- fcc Al: HSE06 density of states N(E) averaged over approximately EF ± 0.2 eV 0.351 states/eV per atom, average Fermi velocity 15.91 10⁵ m/s
- Mg2Li (space group C2/c): r2SCAN density of states N(E) averaged over approximately EF ± 0.2 eV 0.407 states/eV per atom, Drude plasma energy ħω_p averaged over directions 6.486 eV, direction-averaged ρλ 11.51 10⁻¹⁶ Ω m²
- PbZnSnTe3 (space group Imm2), on the lattice of PbCdSnTe3: HSEsol density of states N(E) averaged over approximately EF ± 0.2 eV 0.078 states/eV per atom
- hexagonal Li₅Ni (space group #189), in the Li₅Pd lattice: LDA density of states N(E) averaged over approximately EF ± 0.2 eV 0.386 states/eV per atom